Simulation summary

Crystal & Symmetry & Functional & Work function φ [eV] \\
\hline
(212)-oriented triclinic Hf12N13 surface & P-1 & r²SCAN & 2.08 \\
(101)-oriented tetragonal MoBe2 surface & I4/mmm & r²SCAN & 4.66 \\